DFT results

Within DFT (r2SCAN), Hf₂MnSi₂ (#127) is found to have a magnetic moment of 0.52 μB per atom.
AcCuNb₂O₇ (#123) was studied in DFT (r2SCAN), where its magnetic moment equals 0.00 μB per atom.